Simulation summary

tetragonal RhIn5 (I4/mcm, no. 140), neutral interstitial rhodium (Rh_i), 24-atom cell, In-rich / r2SCAN+SOC (remark: doubtful) / formation energy E_f: 0.69 eV
tetragonal Ti4CoZn3 (P4/mmm, no. 123) / r2SCAN+rVV10 (remark: doubtful: a missing or small moment may come from starting with too little spin, or none) / electronic density of states near the Fermi level (within about 0.4 eV): 0.824 states/eV per atom
CrPS3Te (C2/m), sheet, 2 layers / HISS / electron effective mass: 0.37 m0
rhombohedral Zr2Nb2C3 (R3m, no. 160), neutral niobium-site vacancy (VNb) (3-fold site), 28-atom cell, from the pure elements / PET-OMat-S (machine-learned potential) / formation energy E_f: 3.24 eV